According to r²SCAN+rVV10 with HSE06 band edges, a nitrogen-on-tellurium substitution in monoclinic BiSb3Te6 (#8) (Wyckoff site 2a, (x, y, z) = (0.77, 0, 0.59), atomic chemical potentials minimizing the defect formation energy) has a formation energy (EF = Eg/2) of 2.85 eV.